Computed values

Compound & Symmetry & Theory & Formation enthalpy [eV/atom] \\
\hline
Tl2SrPbSi2Te6 & P-31c & r²SCAN+rVV10 & -0.55 \\
MnGe$_{3}$O$_{8}$ & Cmmm & r2SCAN & -1.86 \\